BiFeO4 (bismuth iron oxide) (space group I4_1md, #109), temperature: 300, mass of: Bi, mass: 55.8; Boltzmann equation in r2SCAN+U, with Bi's mass set to 55.8 (remark: without scattering by spins); directionally averaged κL at 300 K from the r2SCAN+U phonon BTE with one element's mass altered: 13.67 W/(m K); phonon thermal conductivity κph in the best heat-conducting direction at 300 K with the mass of one atomic species altered (Boltzmann transport, r2SCAN with a Hubbard U correction): 16.41 W/(m K); lattice thermal conductivity along the least conductive direction at 300 K (BTE, r2SCAN+U, atomic mass of one element modified): 12.29 W/(m K); max/min anisotropy of κ_lat at 300 K from the r2SCAN+U phonon BTE with mass substitution on one element: 1.33; directionally averaged lattice thermal conductivity of the isotopically pure crystal at 300 K from the Boltzmann transport equation using r²SCAN+U, with an altered atomic mass for one element: 13.70 W/(m K); a-axis lattice thermal conductivity at 300 K (BTE, r2SCAN+U, atomic mass of one element modified): 12.29 W/(m K)
CrSbO4 (chromium antimonate) (space group I4_1md, #109), temperature: 300, mass of: Sb, mass: 52.0; Boltzmann equation in r2SCAN+U, with Sb's mass set to 52 (remark: without scattering by spins); directionally averaged κL at 300 K from the r2SCAN+U phonon BTE with one element's mass altered: 51.41 W/(m K); phonon thermal conductivity κph in the best heat-conducting direction at 300 K with the mass of one atomic species altered (Boltzmann transport, r2SCAN with a Hubbard U correction): 67.46 W/(m K); lattice thermal conductivity along the least conductive direction at 300 K (BTE, r2SCAN+U, atomic mass of one element modified): 43.39 W/(m K); max/min anisotropy of κ_lat at 300 K from the r2SCAN+U phonon BTE with mass substitution on one element: 1.55; directionally averaged lattice thermal conductivity of the isotopically pure crystal at 300 K from the Boltzmann transport equation using r²SCAN+U, with an altered atomic mass for one element: 52.00 W/(m K); a-axis lattice thermal conductivity at 300 K (BTE, r2SCAN+U, atomic mass of one element modified): 43.39 W/(m K)
HgFe2O4 (mercury ferrite) (space group Fd-3m, #227), temperature: 300, mass of: Hg, mass: 58.9; Boltzmann equation in r2SCAN+U, with Hg's mass set to 58.9 (remark: without scattering by spins); directionally averaged κL at 300 K from the r2SCAN+U phonon BTE with one element's mass altered: 5.03 W/(m K); phonon thermal conductivity κph in the best heat-conducting direction at 300 K with the mass of one atomic species altered (Boltzmann transport, r2SCAN with a Hubbard U correction): 5.03 W/(m K); lattice thermal conductivity along the least conductive direction at 300 K (BTE, r2SCAN+U, atomic mass of one element modified): 5.03 W/(m K); max/min anisotropy of κ_lat at 300 K from the r2SCAN+U phonon BTE with mass substitution on one element: 1.00; directionally averaged lattice thermal conductivity of the isotopically pure crystal at 300 K from the Boltzmann transport equation using r²SCAN+U, with an altered atomic mass for one element: 5.04 W/(m K); a-axis lattice thermal conductivity at 300 K (BTE, r2SCAN+U, atomic mass of one element modified): 5.03 W/(m K)
Ge3Ni2O8 (space group C2/m, #12), temperature: 300, grain: 50, mass of: Ni, mass: 235.0; Boltzmann equation in r2SCAN+U, with Ni's mass set to 235 (remark: without scattering by spins); directionally averaged κL at 300 K from the r2SCAN+U phonon BTE with one element's mass altered: 13.64 W/(m K); phonon thermal conductivity κph in the best heat-conducting direction at 300 K with the mass of one atomic species altered (Boltzmann transport, r2SCAN with a Hubbard U correction): 16.37 W/(m K); lattice thermal conductivity along the least conductive direction at 300 K (BTE, r2SCAN+U, atomic mass of one element modified): 11.74 W/(m K); max/min anisotropy of κ_lat at 300 K from the r2SCAN+U phonon BTE with mass substitution on one element: 1.39; directionally averaged lattice thermal conductivity of the isotopically pure crystal at 300 K from the Boltzmann transport equation using r²SCAN+U, with an altered atomic mass for one element: 14.24 W/(m K); a-axis lattice thermal conductivity at 300 K (BTE, r2SCAN+U, atomic mass of one element modified): 11.83 W/(m K)
Ga2VO4 (space group P4122), temperature: 300, grain: 50, mass of: Ga, mass: 27.0; Boltzmann equation in r2SCAN+U, with Ga's mass set to 27 (remark: without scattering by spins); directionally averaged κL at 300 K from the r2SCAN+U phonon BTE with one element's mass altered: 31.91 W/(m K); phonon thermal conductivity κph in the best heat-conducting direction at 300 K with the mass of one atomic species altered (Boltzmann transport, r2SCAN with a Hubbard U correction): 32.27 W/(m K); lattice thermal conductivity along the least conductive direction at 300 K (BTE, r2SCAN+U, atomic mass of one element modified): 31.74 W/(m K); max/min anisotropy of κ_lat at 300 K from the r2SCAN+U phonon BTE with mass substitution on one element: 1.02; directionally averaged lattice thermal conductivity of the isotopically pure crystal at 300 K from the Boltzmann transport equation using r²SCAN+U, with an altered atomic mass for one element: 32.03 W/(m K); a-axis lattice thermal conductivity at 300 K (BTE, r2SCAN+U, atomic mass of one element modified): 31.74 W/(m K)
Ra2CrNbO6 (radium chromium niobium oxide) (space group P6_3/mmc, #194), temperature: 300, mass of: Ra, mass: 137.3; Boltzmann equation in r2SCAN+U, with Ra's mass set to 137.3 (remark: without scattering by spins); directionally averaged κL at 300 K from the r2SCAN+U phonon BTE with one element's mass altered: 4.66 W/(m K); phonon thermal conductivity κph in the best heat-conducting direction at 300 K with the mass of one atomic species altered (Boltzmann transport, r2SCAN with a Hubbard U correction): 4.82 W/(m K); lattice thermal conductivity along the least conductive direction at 300 K (BTE, r2SCAN+U, atomic mass of one element modified): 4.58 W/(m K); max/min anisotropy of κ_lat at 300 K from the r2SCAN+U phonon BTE with mass substitution on one element: 1.05; directionally averaged lattice thermal conductivity of the isotopically pure crystal at 300 K from the Boltzmann transport equation using r²SCAN+U, with an altered atomic mass for one element: 4.68 W/(m K); a-axis lattice thermal conductivity at 300 K (BTE, r2SCAN+U, atomic mass of one element modified): 4.58 W/(m K)
Mg4VO5 (space group I4/m), temperature: 300, grain: 20, mass of: V, mass: 24.3; Boltzmann equation in r2SCAN+U, with V's mass set to 24.3 (remark: without scattering by spins); directionally averaged κL at 300 K from the r2SCAN+U phonon BTE with one element's mass altered: 38.74 W/(m K); phonon thermal conductivity κph in the best heat-conducting direction at 300 K with the mass of one atomic species altered (Boltzmann transport, r2SCAN with a Hubbard U correction): 39.17 W/(m K); lattice thermal conductivity along the least conductive direction at 300 K (BTE, r2SCAN+U, atomic mass of one element modified): 37.87 W/(m K); max/min anisotropy of κ_lat at 300 K from the r2SCAN+U phonon BTE with mass substitution on one element: 1.03; directionally averaged lattice thermal conductivity of the isotopically pure crystal at 300 K from the Boltzmann transport equation using r²SCAN+U, with an altered atomic mass for one element: 41.86 W/(m K); a-axis lattice thermal conductivity at 300 K (BTE, r2SCAN+U, atomic mass of one element modified): 39.17 W/(m K)
KNaMnO2 (potassium sodium manganese oxide) (space group C2/m, #12), temperature: 300, mass of: K, mass: 120.0; Boltzmann equation in r2SCAN+U, with K's mass set to 120 (remark: without scattering by spins); directionally averaged κL at 300 K from the r2SCAN+U phonon BTE with one element's mass altered: 3.17 W/(m K); phonon thermal conductivity κph in the best heat-conducting direction at 300 K with the mass of one atomic species altered (Boltzmann transport, r2SCAN with a Hubbard U correction): 4.93 W/(m K); lattice thermal conductivity along the least conductive direction at 300 K (BTE, r2SCAN+U, atomic mass of one element modified): 1.60 W/(m K); max/min anisotropy of κ_lat at 300 K from the r2SCAN+U phonon BTE with mass substitution on one element: 3.08; directionally averaged lattice thermal conductivity of the isotopically pure crystal at 300 K from the Boltzmann transport equation using r²SCAN+U, with an altered atomic mass for one element: 3.19 W/(m K); a-axis lattice thermal conductivity at 300 K (BTE, r2SCAN+U, atomic mass of one element modified): 4.70 W/(m K)
AgFeV2O7 (space group P-1), temperature: 300, mass of: Ag, mass: 23.0; Boltzmann equation in r2SCAN+U, with Ag's mass set to 23 (remark: without scattering by spins); directionally averaged κL at 300 K from the r2SCAN+U phonon BTE with one element's mass altered: 2.17 W/(m K); phonon thermal conductivity κph in the best heat-conducting direction at 300 K with the mass of one atomic species altered (Boltzmann transport, r2SCAN with a Hubbard U correction): 2.33 W/(m K); lattice thermal conductivity along the least conductive direction at 300 K (BTE, r2SCAN+U, atomic mass of one element modified): 2.01 W/(m K); max/min anisotropy of κ_lat at 300 K from the r2SCAN+U phonon BTE with mass substitution on one element: 1.16; directionally averaged lattice thermal conductivity of the isotopically pure crystal at 300 K from the Boltzmann transport equation using r²SCAN+U, with an altered atomic mass for one element: 2.18 W/(m K); a-axis lattice thermal conductivity at 300 K (BTE, r2SCAN+U, atomic mass of one element modified): 2.20 W/(m K)
CdNi2O4 (cadmium nickel oxide) (space group I4_1/amd, #141), temperature: 300, mass of: Cd, mass: 24.3; Boltzmann equation in r2SCAN+U, with Cd's mass set to 24.3 (remark: without scattering by spins); directionally averaged κL at 300 K from the r2SCAN+U phonon BTE with one element's mass altered: 10.50 W/(m K); phonon thermal conductivity κph in the best heat-conducting direction at 300 K with the mass of one atomic species altered (Boltzmann transport, r2SCAN with a Hubbard U correction): 11.58 W/(m K); lattice thermal conductivity along the least conductive direction at 300 K (BTE, r2SCAN+U, atomic mass of one element modified): 8.33 W/(m K); max/min anisotropy of κ_lat at 300 K from the r2SCAN+U phonon BTE with mass substitution on one element: 1.39; directionally averaged lattice thermal conductivity of the isotopically pure crystal at 300 K from the Boltzmann transport equation using r²SCAN+U, with an altered atomic mass for one element: 10.61 W/(m K); a-axis lattice thermal conductivity at 300 K (BTE, r2SCAN+U, atomic mass of one element modified): 11.58 W/(m K)
Mg30ZnNiO32 (space group P4/mmm), temperature: 300, mass of: Zn, mass: 118.7; Boltzmann equation in r2SCAN+U, with Zn's mass set to 118.7 (remark: without scattering by spins); directionally averaged κL at 300 K from the r2SCAN+U phonon BTE with one element's mass altered: 26.09 W/(m K); phonon thermal conductivity κph in the best heat-conducting direction at 300 K with the mass of one atomic species altered (Boltzmann transport, r2SCAN with a Hubbard U correction): 26.14 W/(m K); lattice thermal conductivity along the least conductive direction at 300 K (BTE, r2SCAN+U, atomic mass of one element modified): 25.99 W/(m K); max/min anisotropy of κ_lat at 300 K from the r2SCAN+U phonon BTE with mass substitution on one element: 1.01; directionally averaged lattice thermal conductivity of the isotopically pure crystal at 300 K from the Boltzmann transport equation using r²SCAN+U, with an altered atomic mass for one element: 27.44 W/(m K); a-axis lattice thermal conductivity at 300 K (BTE, r2SCAN+U, atomic mass of one element modified): 26.14 W/(m K)
LiNiSnO4 (lithium nickel tin oxide) (space group Imma, #74), temperature: 300, mass of: Sn, mass: 47.9; Boltzmann equation in r2SCAN+U, with Sn's mass set to 47.9 (remark: without scattering by spins); directionally averaged κL at 300 K from the r2SCAN+U phonon BTE with one element's mass altered: 9.68 W/(m K); phonon thermal conductivity κph in the best heat-conducting direction at 300 K with the mass of one atomic species altered (Boltzmann transport, r2SCAN with a Hubbard U correction): 12.11 W/(m K); lattice thermal conductivity along the least conductive direction at 300 K (BTE, r2SCAN+U, atomic mass of one element modified): 8.45 W/(m K); max/min anisotropy of κ_lat at 300 K from the r2SCAN+U phonon BTE with mass substitution on one element: 1.43; directionally averaged lattice thermal conductivity of the isotopically pure crystal at 300 K from the Boltzmann transport equation using r²SCAN+U, with an altered atomic mass for one element: 9.79 W/(m K); a-axis lattice thermal conductivity at 300 K (BTE, r2SCAN+U, atomic mass of one element modified): 12.11 W/(m K)
monoclinic nickel tungsten oxide, temperature: 300, mass of: W, mass: 58.7; Boltzmann equation in r2SCAN+U, with W's mass set to 58.7 (remark: without scattering by spins); directionally averaged κL at 300 K from the r2SCAN+U phonon BTE with one element's mass altered: 10.85 W/(m K); phonon thermal conductivity κph in the best heat-conducting direction at 300 K with the mass of one atomic species altered (Boltzmann transport, r2SCAN with a Hubbard U correction): 14.34 W/(m K); lattice thermal conductivity along the least conductive direction at 300 K (BTE, r2SCAN+U, atomic mass of one element modified): 8.43 W/(m K); max/min anisotropy of κ_lat at 300 K from the r2SCAN+U phonon BTE with mass substitution on one element: 1.70; directionally averaged lattice thermal conductivity of the isotopically pure crystal at 300 K from the Boltzmann transport equation using r²SCAN+U, with an altered atomic mass for one element: 10.96 W/(m K); a-axis lattice thermal conductivity at 300 K (BTE, r2SCAN+U, atomic mass of one element modified): 9.80 W/(m K)
VO (space group Pmmn), temperature: 300, grain: 20, mass of: V, mass: 24.3; Boltzmann equation in r2SCAN+U, with V's mass set to 24.3 (remark: without scattering by spins); directionally averaged κL at 300 K from the r2SCAN+U phonon BTE with one element's mass altered: 109.40 W/(m K); phonon thermal conductivity κph in the best heat-conducting direction at 300 K with the mass of one atomic species altered (Boltzmann transport, r2SCAN with a Hubbard U correction): 131.68 W/(m K); lattice thermal conductivity along the least conductive direction at 300 K (BTE, r2SCAN+U, atomic mass of one element modified): 92.72 W/(m K); max/min anisotropy of κ_lat at 300 K from the r2SCAN+U phonon BTE with mass substitution on one element: 1.42; directionally averaged lattice thermal conductivity of the isotopically pure crystal at 300 K from the Boltzmann transport equation using r²SCAN+U, with an altered atomic mass for one element: 109.79 W/(m K); a-axis lattice thermal conductivity at 300 K (BTE, r2SCAN+U, atomic mass of one element modified): 131.68 W/(m K)
MgFeCrO4 (magnesium iron chromium oxide) (space group P4_122, #91), temperature: 300, mass of: Mg, mass: 52.0; Boltzmann equation in r2SCAN+U, with Mg's mass set to 52 (remark: without scattering by spins); directionally averaged κL at 300 K from the r2SCAN+U phonon BTE with one element's mass altered: 28.92 W/(m K); phonon thermal conductivity κph in the best heat-conducting direction at 300 K with the mass of one atomic species altered (Boltzmann transport, r2SCAN with a Hubbard U correction): 30.25 W/(m K); lattice thermal conductivity along the least conductive direction at 300 K (BTE, r2SCAN+U, atomic mass of one element modified): 28.26 W/(m K); max/min anisotropy of κ_lat at 300 K from the r2SCAN+U phonon BTE with mass substitution on one element: 1.07; directionally averaged lattice thermal conductivity of the isotopically pure crystal at 300 K from the Boltzmann transport equation using r²SCAN+U, with an altered atomic mass for one element: 29.43 W/(m K); a-axis lattice thermal conductivity at 300 K (BTE, r2SCAN+U, atomic mass of one element modified): 28.26 W/(m K)
Li4Ni3O16Sb2Ti3 (space group Cm, #8), temperature: 300, grain: 50, mass of: Sb, mass: 47.9; Boltzmann equation in r2SCAN+U, with Sb's mass set to 47.9 (remark: without scattering by spins); directionally averaged κL at 300 K from the r2SCAN+U phonon BTE with one element's mass altered: 5.22 W/(m K); phonon thermal conductivity κph in the best heat-conducting direction at 300 K with the mass of one atomic species altered (Boltzmann transport, r2SCAN with a Hubbard U correction): 6.11 W/(m K); lattice thermal conductivity along the least conductive direction at 300 K (BTE, r2SCAN+U, atomic mass of one element modified): 4.24 W/(m K); max/min anisotropy of κ_lat at 300 K from the r2SCAN+U phonon BTE with mass substitution on one element: 1.44; directionally averaged lattice thermal conductivity of the isotopically pure crystal at 300 K from the Boltzmann transport equation using r²SCAN+U, with an altered atomic mass for one element: 5.24 W/(m K); a-axis lattice thermal conductivity at 300 K (BTE, r2SCAN+U, atomic mass of one element modified): 4.36 W/(m K)